DFT results

Calculations on Ir at the Hf position (IrHf) in monoclinic HfO2 (net spin 3 μB at charge +2 and 2 μB at charge +1, in a metastable form at charge +1) with DFT (r2SCAN) (remark: the spin is unsure; the host also self-traps holes; such barriers missed their lab check, and real ones can be far lower) yield an Eb,p (classical, CC diagram, q = +1 before capture) of 0.02 eV and a Marcus barrier for hole capture in charge state +1 of 0.02 eV.